First-principles data

Calculations on trigonal HgGeSe [P3m1, no. 156] with GGA-PBEsol (remark: without LO-TO splitting) yield a highest zone-center phonon frequency of 186 cm-1.

Calculations on monoclinic Hg<sub>2</sub>ZnSTe<sub>2</sub> [Cm, no. 8] with LDA (remark: doubtful: it includes the strain energy of another functional's geometry) yield a formation energy of -0.25 eV/atom.

With PET-MAD-S 1.6 (machine-learned potential), we obtain for a P-for-Se substitution in a sheet of Sn<sub>2</sub>Te<sub>2</sub>Se (1 in 7) a substitution energy of 0.90 eV.

Calculations on a neutral Pd-on-Se antisite in 1T-PdSe2 [P-3m1] (27-atom cell, Se-rich) with r²SCAN (remark: doubtful: it includes the strain energy of another functional's geometry) yield a formation energy of 1.32 eV.